Within r²SCAN, cubic Ti2NbMo [F-43m, No. 216] is found to have an interband contribution to ε2 at 3 eV of 18 and an interband contribution to ε2 at 5 eV of 12.
B2 LiMg [Pm-3m, No. 221] was studied in r²SCAN, where its interband contribution to ε2 at 0.5 eV equals 20, its interband contribution to ε2 at 0.75 eV equals 4.5, its interband contribution to ε2 at 1 eV equals 2.6, its interband contribution to ε2 at 1.25 eV equals 13, its interband contribution to ε2 at 1.5 eV equals 13 and its interband contribution to ε2 at 2 eV equals 16.
Within r²SCAN, orthorhombic MgAuGa [Pnma, No. 62] is found to have an interband contribution to ε2 at 3 eV of 14 and an interband contribution to ε2 at 5 eV of 3.3.
Within r²SCAN, monoclinic NiP4 [C2/m, No. 12] is found to have an interband contribution to ε2 at 0.5 eV of 68, an interband contribution to ε2 at 0.75 eV of 34, an interband contribution to ε2 at 1 eV of 21, an interband contribution to ε2 at 1.25 eV of 17, an interband contribution to ε2 at 1.5 eV of 14 and an interband contribution to ε2 at 2 eV of 12.
Zr2Pd2Cu2InAl [P-4m2] was studied in r²SCAN, where its interband contribution to ε2 at 0.5 eV equals 16, its interband contribution to ε2 at 0.75 eV equals 29, its interband contribution to ε2 at 1 eV equals 34, its interband contribution to ε2 at 1.25 eV equals 29, its interband contribution to ε2 at 1.5 eV equals 23 and its interband contribution to ε2 at 2 eV equals 12.
Within r²SCAN, tetragonal RbAg5Se3 [P4/nbm, No. 125] is found to have an interband contribution to ε2 at 3 eV of 7.0 and an interband contribution to ε2 at 5 eV of 8.2.
Within r2SCAN+rVV10, cubic SeBr2 [Fd-3m, No. 227] is found to have an interband contribution to ε2 at 0.5 eV of 0.00, an interband contribution to ε2 at 0.75 eV of 0.00, an interband contribution to ε2 at 1 eV of 1.0, an interband contribution to ε2 at 1.25 eV of 6.3, an interband contribution to ε2 at 1.5 eV of 7.9 and an interband contribution to ε2 at 2 eV of 12.
Within r²SCAN, tetragonal Sr2Ir4InSn3 [P-4m2, No. 115] is found to have an interband contribution to ε2 at 3 eV of 8.7 and an interband contribution to ε2 at 5 eV of 4.9.